PBE+D3(BJ) run on Sn4S2Se3Te3 (P3m1) finished: atomic volume = 26.2 A^3/atom
GGA-PBEsol run on tetragonal WSO6 (P4mm, no. 99) (remark: doubtful) finished: average electron effective mass = 0.52 m_0
PBE+U run on trigonal NaCaVF6 (P-31c, no. 163) finished: magnetic moment per atom = 0.22 Bohr magnetons per atom
GGA-PBEsol run on hexagonal AgAl4 (P-6m2, no. 187) finished: a-axis lattice constant = 2.883 Å, c-axis lattice parameter = 22.68 Å, crystallographic density Dx = 4.389 g/cm3, ⟨dNN⟩ = 2.807 Å
PBE+D3(BJ) run on trigonal ordered In0.125Ga0.625Al0.25Se (P3m1, no. 156), (0001) plane strained biaxially by -3% finished: hole conductivity effective mass (directional harmonic mean) = 0.384 m_0, energy relative to the unstrained structure = 16.41 meV/atom, half-trace of the in-plane stress tensor (compression negative) = -3.613 GPa
Stillinger-Weber (force field) run on monoclinic ordered Hg0.25Zn0.75Te (Cm, no. 8) finished: atomic volume = 29.6 A^3/atom
GGA-PBEsol run on HfZr2N3 (I4/mmm) finished: formation energy per atom = -1.97 eV/atom
GGA-PBE run on Ta5N6 (P63/mcm), +1% uniaxial strain along [11-20] finished: energy relative to the unstrained structure = 1.439 meV/atom, uniaxial stress (+ tensile, − compressive) = 4.267 GPa
GGA-PBEsol run on FeCoB (Ima2) finished: longest Fe–neighbour distance in the first coordination sphere = 2.650 Å
SevenNet-l3i5 (machine-learned potential) run on tetragonal Pb3SnTi2O9 (P4mm, no. 99) finished: formation energy per atom = -2.01 eV/atom
HSE run on hexagonal TiSiO4 (P63mc, no. 186), +1% equibiaxial strain in (0001), other strain components zero finished: computed direct band gap = 5.655 eV
PET-OMAD-S (machine-learned potential) run on trigonal ordered In0.25Al0.75P0.5As0.5 (P3m1, no. 156) finished: formation energy per atom = -0.39 eV/atom
PW91 run on trigonal CuBe2As2 (P-3m1, no. 164) finished: density of states within about 0.2 eV of the Fermi energy = 0.279 states/eV per atom
GGA-PBE run on Ag2CdSiSe4 (Ama2) finished: computed energy band gap = 0.19 eV
PBE+D3(BJ) run on monoclinic ordered TaS0.75Se1.25 (Pm, no. 6) finished: formation energy per atom = -0.95 eV/atom
PBE+D3(BJ) run on ZnAl2S4, nanosheet finished: ⟨dNN⟩ = 2.268 Å, thickness t measured between outermost atomic centres = 9.045 Å, a-axis lattice constant = 3.628 Å, first-shell ⟨d⟩ at the Al site = 2.384 Å
r²SCAN run on tetragonal ordered Hf0.5Zr0.5O2 (I-4m2, no. 119) finished: computed direct band gap = 4.877 eV
AM05 run on Mn2IrCoGe2 (P-6m2) finished: computed energy band gap = 0.00 eV
GGA-PBEsol run on orthorhombic Ga2AlAsSb2 (Imm2, no. 44) finished: a-axis lattice constant = 4.226 Å, unit cell dimension b = 12.68 Å, c-axis lattice parameter = 5.970 Å, crystallographic density Dx = 5.034 g/cm3, ⟨dNN⟩ = 2.525 Å
GGA-PBE run on orthorhombic WS2 (Pnma, no. 62) (remark: doubtful: it includes the strain energy of another functional's geometry) finished: formation energy per atom = -0.26 eV/atom; vs expt.: WS2 (P63/mmc): formation enthalpy = -62 kcal/mol, or -0.896 eV/atom (298 K)
r²SCAN run on NaCl-type YSe, under an applied pressure of 1 GPa finished: computed energy band gap = 0.00 eV; vs expt.: YSe (Fm-3m) at ambient pressure: band gap = 0 eV (a metal, no gap)
GGA-PBEsol run on rhombohedral YSc2Al2N5 (R-3m, no. 166) finished: εs = 37.1
GGA-PBE run on monoclinic InAg7O4 (P2/m, no. 10) finished: average of the 2 shortest interatomic distances from the Ag site = 2.097 Å
HSE run on double perovskite Ba2MgWO6 (Fm-3m, no. 225) finished: computed energy band gap = 4.14 eV
GGA-PBEsol run on trigonal In2GaAs3 (P3m1, no. 156) finished: lowest zone-center optical phonon frequency (negative if imaginary) = 38.40 cm⁻¹
PET-OMat-S (machine-learned potential) run on trigonal V2NbN3 (P-3m1, no. 164) finished: atomic volume = 9.5 A^3/atom
GGA-PBEsol run on trigonal CuAlTe2 (P3m1, no. 156), (0001) plane strained biaxially by +1% finished: a-axis lattice constant = 4.278 Å, c-axis lattice parameter = 6.925 Å, crystallographic density Dx = 5.230 g/cm3, ⟨dNN⟩ = 2.562 Å, minimum distance from Te to its nearest neighbors = 2.534 Å, longest Te–neighbour distance in the first coordination sphere = 2.737 Å; vs expt.: unstrained CuAlTe2 (chalcopyrite, I-42d): density = 5.5 g/cm³
GGA-PBE run on Sr2RuSnO6 (P4/mmm), at 2 GPa (remark: not the ground state) finished: a-axis lattice constant = 4.000 Å, c-axis lattice parameter = 8.156 Å, crystallographic density Dx = 6.250 g/cm3, ⟨dNN⟩ = 2.163 Å, minimum distance from O to its nearest neighbors = 2.000 Å, longest O–neighbour distance in the first coordination sphere = 2.073 Å
PBE+D3(BJ) run on In3GaSe4 (P3m1), +5.4% shear strain between [1-100] and [0001] finished: ⟨dNN⟩ = 2.615 Å, minimum distance from In to its nearest neighbors = 2.624 Å, longest In–neighbour distance in the first coordination sphere = 2.787 Å
MACE-MPA-0+D3(BJ) (machine-learned potential) run on monoclinic Ga6Al2NP7 (Pm, no. 6) finished: bulk modulus K = 90 GPa
r²SCAN run on rock-salt ZrN (Fm-3m) finished: density of states within about 0.2 eV of the Fermi energy = 0.328 states/eV per atom, avg. Fermi velocity vF = 10.37 10⁵ m/s
GGA-PBE run on tetragonal TiTaMo6 (P4/mmm, no. 123), under an applied pressure of 3 GPa finished: a-axis lattice constant = 4.474 Å, c-axis lattice parameter = 6.329 Å, crystallographic density Dx = 10.54 g/cm3, ⟨dNN⟩ = 2.737 Å, minimum distance from Ta to its nearest neighbors = 2.747 Å, longest Ta–neighbour distance in the first coordination sphere = 2.747 Å